First-principles data

- ZnCd₂S₂Te [No. 8]: Stillinger-Weber (force field) volume per atom 25.7 Å³ per atom
- WMoSi4C6 [P3m1], Al substituting for Si (site 1 of 4), 1 in 16: GGA-PBEsol substitutional energy 0.68 eV
- rocksalt neptunium monotelluride, (110) surface plane, 6.5 Å film: PBEsol+SOC surface energy γ 1.05 J/m²
- PbSnCd₂P₄ [No. 82]: PET-MAD-S 1.6 (machine-learned potential) Voigt–Reuss–Hill shear modulus 24.95 GPa, polycrystalline Young's modulus (Hill) 65.65 GPa, maximum zone-centre vibrational frequency of the computational cell 324.8 1/cm, enthalpy of mixing ΔH_mix from the I4̄2d end members CdSnP₂ and CdPbP₂ 0.735 meV per atom, Poisson's ratio from the Hill-averaged bulk and shear moduli 0.316, longitudinal sound velocity v_l (polycrystalline) 4.166 km s⁻¹
- AuTaHf₂ [No. 123], (110) surface plane, 11.8 Å film: SG4 WF 4.12 eV
- Na₅HClF₃ [No. 8]: r²SCAN electron band mass 0.70 m_e
- SiGe [P-6m2], neutral Ge vacancy (site 2 of 3), 36-atom cell: HSE (remark: doubtful: the moment doesn't fit the electron count, so bands are partly filled on this k-mesh) calculated energy gap between occupied and unoccupied states 0.000 eV, net spin magnetisation per cell 2.5 μB, largest local magnetic moment (spin contribution) 0.222 μB
- V6CrOs5 [Immm]: r²SCAN enthalpy of formation -0.32 eV per atom